Simulation summary

When intact adsorbed NMe3 on surface-hydroxylated m-HfO2(-111) (2.3 OH_t and 2.3 OH_br per nm²) (coverage 0.76 × 10¹⁴ cm⁻²) is calculated with r2SCAN on r2SCAN+rVV10 geometries, the change in the vacuum energy level from the adsorbate-free to the adsorbate-covered surface is -0.59 eV.
When intact adsorbed SnCl4 on hydroxylated (0001) surface of α-Al2O3 with a bridging OH density of 15.3 nm⁻² (coverage 0.73 × 10¹⁴ cm⁻²) is calculated with r2SCAN on r2SCAN+rVV10 geometries (remark: a bond of the surface opens), the change in the vacuum energy level from the adsorbate-free to the adsorbate-covered surface is 1.22 eV.
We ran r2SCAN on r2SCAN+rVV10 geometries on reacted HfI4 (inserted into a surface Si-O bond) on dried non-crystalline SiO2 with strained, surface-exposed Si and free OH at an areal density of 1.4 nm⁻² (coverage 0.69 × 10¹⁴ cm⁻²) (remark: one small patch, and a learned potential made the glass; the surface is metastable, as it has a lower form; other products may be lower) and found that its change in the vacuum energy level from the adsorbate-free to the adsorbate-covered surface is 0.25 eV.
When intact adsorbed SiMe3(NMe2) on clean m-ZrO2(-111) (coverage 0.75 × 10¹⁴ cm⁻²) is calculated with r2SCAN on r2SCAN+rVV10 geometries, the change in the vacuum energy level from the adsorbate-free to the adsorbate-covered surface is -0.79 eV.
We ran r2SCAN on r2SCAN+rVV10 geometries on reacted SiMeCl3 (split into CH3Cl2Si (on Si) and Cl (on Si)) on clean Si(100)-p(2×2) surface with asymmetric dimers (coverage 0.85 × 10¹⁴ cm⁻²) (remark: other products may be lower) and found that its change in the vacuum energy level from the adsorbate-free to the adsorbate-covered surface is -0.12 eV.
When intact adsorbed HCOOH on clean AlN(10-10) (coverage 1.08 × 10¹⁴ cm⁻²) is calculated with r2SCAN on r2SCAN+rVV10 geometries (remark: at best metastable, as a reacted form is lower), the change in the vacuum energy level from the adsorbate-free to the adsorbate-covered surface is 0.82 eV.
When reacted HCl (split into Cl (with no bond to the surface) and H (on N)) on β-Si3N4(10-10) with 4.5 NH2 and 4.5 NH per nm² (coverage 0.76 per nm²) is calculated with r2SCAN on r2SCAN+rVV10 geometries (remark: other products may be lower), the change in the vacuum energy level from the adsorbate-free to the adsorbate-covered surface is 0.40 eV.
We ran r2SCAN on r2SCAN+rVV10 geometries on the adsorbed product of the step O-H* + SiH3(NiPr2) → O-SiH3* + HNiPr2 on amorphous InGaZnO4 with 6.9 OH per nm² (coverage 0.86 per nm²) (remark: one small patch, and a learned potential made the glass; the surface is metastable, as it has a lower form; the product may have lower forms) and found that its change in the vacuum energy level from the adsorbate-free to the adsorbate-covered surface is 0.04 eV.